Calculated properties

compound & space group & case & method & remark & result \\
\hline
Co₄Si & No. 87 & -1% uniaxial strain along [001] & DFT (PBEsol) & - & DOS within ~0.2 eV of E_F 1.310 states/eV per atom; spin polarization ratio near the Fermi energy -44.00 %; largest local magnetic moment (spin contribution) 1.076 Bohr magnetons; strain energy E_s 0.577 meV atom⁻¹; longitudinal stress in uniaxial tension (+) or compression (−) -1.923 GPa \\
GeNiRu & No. 129 & - & AM05 & - & DOS within ~0.2 eV of E_F 1.281 states/eV per atom; spin polarization ratio near the Fermi energy -17.07 %; largest local magnetic moment (spin contribution) 0.396 Bohr magnetons \\
MoMn2Al & Fm-3m & - & DFT (PBEsol) & - & DOS within ~0.2 eV of E_F 0.790 states/eV per atom; average electron speed at the Fermi level 2.477 10⁵ m/s; spin polarization ratio near the Fermi energy -69.52 %; largest local magnetic moment (spin contribution) 0.640 Bohr magnetons \\
Ni3In2Se2 & R-3m & -2.25% biaxial strain in the (11-20) plane & hybrid DFT (HSE06) & - & DOS within ~0.2 eV of E_F 0.255 states/eV per atom; strain energy E_s 8.128 meV atom⁻¹; average in-plane normal stress (+ tensile, − compressive) -3.397 GPa \\
B19 MoRh & No. 51 & - & WC & - & DOS within ~0.2 eV of E_F 0.773 states/eV per atom; average electron speed at the Fermi level 5.164 10⁵ m/s \\
AgPd₂Sc₃ & No. 123 & - & HSE03 & - & DOS within ~0.2 eV of E_F 0.552 states/eV per atom \\
TaRuRhNi & Pmmm & - & hybrid DFT (HSE06) & - & DOS within ~0.2 eV of E_F 0.443 states/eV per atom; average electron speed at the Fermi level 4.993 10⁵ m/s \\
Au₄Sc & No. 87 & +1.6% uniaxial strain along [110] & hybrid DFT (HSE06) & - & DOS within ~0.2 eV of E_F 0.231 states/eV per atom; strain energy E_s 1.646 meV atom⁻¹; longitudinal stress in uniaxial tension (+) or compression (−) 1.825 GPa \\
anti-CdCl2-type CY₂ & - & - & DFT (r2SCAN) & - & DOS within ~0.2 eV of E_F 0.772 states/eV per atom; average electron speed at the Fermi level 2.291 10⁵ m/s \\
B2 PtSc & No. 221 & - & optB88-vdW & - & DOS within ~0.2 eV of E_F 0.636 states/eV per atom; average electron speed at the Fermi level 6.787 10⁵ m/s; Hill shear modulus 43.28 GPa; modulus of elasticity (Hill average) 118.0 GPa; single-crystal elastic constant C11 183.2 GPa; single-crystal elastic constant C12 123.3 GPa \\
Al₃CoSc₃Si₂ & No. 189 & - & GAM & - & DOS within ~0.2 eV of E_F 0.424 states/eV per atom \\
Nb₂PdS₄Se₂ & No. 12 & -1% uniaxial strain along [010] & HSE06+D3(BJ) & - & DOS within ~0.2 eV of E_F 0.127 states/eV per atom; strain energy E_s 0.947 meV atom⁻¹; longitudinal stress in uniaxial tension (+) or compression (−) -1.720 GPa \\
Ag₂BaGa₃ & No. 191 & - & DFT (r2SCAN) & doubtful & DOS within ~0.2 eV of E_F 0.385 states/eV per atom \\
AlAsBSb & No. 25 & -1% biaxial strain in the (001) plane & hybrid DFT (HSE06) & - & DOS within ~0.2 eV of E_F 0.010 states/eV per atom \\
Ag₃Ba₂In & No. 8 & - & r²SCAN+D3(BJ) & - & DOS within ~0.2 eV of E_F 0.569 states/eV per atom \\
Rh5Cd & P4/mmm & -1.2% uniaxial strain along [110] & DFT (PBEsol) & - & DOS within ~0.2 eV of E_F 1.266 states/eV per atom; strain energy E_s 1.670 meV atom⁻¹; longitudinal stress in uniaxial tension (+) or compression (−) -3.128 GPa \\
C₅Ge₃Si₂ & No. 160 & - & hybrid DFT (HSE06) & - & DOS within ~0.2 eV of E_F 0.129 states/eV per atom \\
ZnAgSb & P4/nmm & - & DFT (r2SCAN) & - & DOS within ~0.2 eV of E_F 0.322 states/eV per atom \\
Al₂Ru & No. 63 & - & rSCAN & - & DOS within ~0.2 eV of E_F 0.329 states/eV per atom \\
Y6InBiO2 & Fm-3m & +1% uniaxial strain along [110] & SCAN & - & DOS within ~0.2 eV of E_F 0.898 states/eV per atom \\
Rh3Cd2Sb & P-3m1 & - & vdW-DF-cx & - & DOS within ~0.2 eV of E_F 0.673 states/eV per atom \\
Rh₃Zn & No. 221 & - & MS0 & - & DOS within ~0.2 eV of E_F 1.013 states/eV per atom; average electron speed at the Fermi level 3.564 10⁵ m/s \\
Pd₅Ti₃ & No. 123 & +1.5% biaxial strain in the (001) plane & hybrid DFT (HSE06) & - & DOS within ~0.2 eV of E_F 0.411 states/eV per atom; strain energy E_s 5.474 meV atom⁻¹; average in-plane normal stress (+ tensile, − compressive) 3.827 GPa \\
AgMn2GaTe4 & I-42m & on the lattice of AgZn2GaTe4 & optB88-vdW & - & DOS within ~0.2 eV of E_F 0.218 states/eV per atom; spin polarization ratio near the Fermi energy -17.80 %; largest local magnetic moment (spin contribution) 4.144 Bohr magnetons \\